Ca2Ni3P (R-3m) | HSE06 | calculated band gap 0.0 eV
orthorhombic Al$_{2}$Co$_{5}$Ir (No. 38) | r2SCAN | lattice constant a 4.215 Å | lattice constant b 4.993 Å | lattice constant c 9.070 Å | density 9.411 g/cm³ | mean distance to the nearest neighbour 2.457 Å
triclinic ordered Ba$_{2}$Sn$_{0.75}$Ge$_{0.25}$P$_{2}$ (No. 1), -1.6% (001) biaxial strain | r2SCAN | longest distance from P to its first shell of neighbours 2.485 Å | strain normal to the (001) plane 1.139 %
KReF6 (Fm-3m) | r2SCAN | volume 23 Å³/atom